free pair of neutral calcium and yttrium atoms, lowest state found, impact parameter b = 0, vs. E<sub>cm</sub>; scalar-relativistic LDA (remark: not checked against measurements); distance of closest approach (at 1000 eV) 0.558 Å; distance of closest approach (at 3000 eV) 0.3835 Å
amorphous In-Ga-Zn oxide (In:Ga:Zn = 2:2:1), Zn atom (bonded to 4 O; 3.46 Å from the defect) at interstitial H (charge -1; as H on metal; nearest metals Zn at 1.7 Å, Ga at 1.7 Å, Ga at 3.1 Å, Ga at 3.4 Å and Zn at 3.5 Å); HSE06 on r²SCAN geometries (remark: such values missed their lab check; a learned potential made the glass; usually not the lowest form at this charge); quadrupole coupling C_Q of ⁶⁷Zn 32.1 MHz
the transition state of the gas-phase silylation HfCl4 + SiHCl3 → Hf(SiCl3)Cl3 + HCl, singlet path; ωB97X-D3(BJ); magnitude of the imaginary frequency 431 cm-1; Hf-Cl distance (additional bond between the two reactants) 2.73 Å; Hf-Cl Mayer bond order (additional bond between the two reactants) 0.36; total Hirshfeld charge on the first reactant's atoms -0.07 e
acid hydrolysis of the Hf–N bond by aqueous H<sub>3</sub>O⁺ in the Hf(OH)<sub>3</sub>-NHHf(OH)<sub>3</sub> cluster model of an oxidized hafnium nitride surface, hydrolysis reaction, 3 additional explicit waters, etchant concentration 1 mol/L; r²SCAN-D4/SMD//B3LYP-D4 (remark: this method missed its lab check; no saddle was found, so a constrained structure stands in for it; includes the metal's uptake of water; the metal may hold too few waters; forms with a further bridge, which can be much lower, were left out); Gibbs energy of the transition state relative to the separated reactants (Hf-N breaks, 25 °C) -116.2 kJ/mol
Y_Zr–V_O pair at the 180° domain wall lying in the (010) plane of the polar o-phase (Pca2₁) of ZrO<sub>2</sub>, wall conserving the tetragonal pattern and polar-layer registry, q = +1 complex involving a 3-coordinate O site, at (0, 0, 0) and (-0.25, -0.25, 0.25) in the paraelectric parent cell, one per 54 Å² of wall; r²SCAN on r²SCAN+rVV10 geometries (remark: not checked against measurements; uncorrected for its images' field, which can attract the wall); size of its energy difference between the two domains 0.042 eV
4H-silicon carbide (P6<sub>3</sub>mc, No. 186), (B<sub>C</sub> + Cl<sub>C</sub>) complex, 4H polytype, charge +2, Cs symmetry, local vibrational mode: the only one, mainly a stretch of Si-B; r²SCAN (remark: may lie within the host's longitudinal optical band); harmonic wavenumber 991 cm-1; harmonic wavenumber (¹⁰B in place of ¹¹B at the defect's B) 1023 cm-1; harmonic wavenumber (³⁰Si in place of ²⁸Si at a Si 1.85 Å from the defect's B) 987 cm-1
tetragonal Hf<sub>0.5</sub>Zr<sub>0.5</sub>O<sub>2</sub>:Si (P42/nmc, Si at 12.5% of cations), zero pressure, one Hf<sub>14</sub>Zr<sub>14</sub>Si<sub>4</sub>O<sub>64</sub> SQS; HSE06 on r²SCAN+rVV10 geometries (remark: the same calculation in r2SCAN+rVV10 missed its lab check; the tetragonal cell is distorted, and is tetragonal only on average); energy relative to the antipolar Pbca phase -139.5 meV per formula unit
α-Al2O3 (R-3c), N on O's site next to N on O's site, in its lowest form at each charge; r²SCAN (remark: not checked against measurements); relaxation volume (charge +2, Fermi level at the valence band top) 8.3 Å³; relaxation volume (charge +2, Fermi level at the conduction band bottom) 24.2 Å³